wurtzite AlN (P63mc), Ir substituting for Al, 1 in 24 / PBEsol / substitution energy: 7.48 eV